PuBr4 in C2/m was studied in HSE06, where its calculated least direct gap equals 1.45 eV.
Within HSE06, Cs2AgAuH6 in I4/mmm is found to have a calculated least direct gap of 3.47 eV, a calculated band gap with spin-orbit coupling of 3.27 eV and a calculated least direct gap with spin-orbit coupling of 3.49 eV.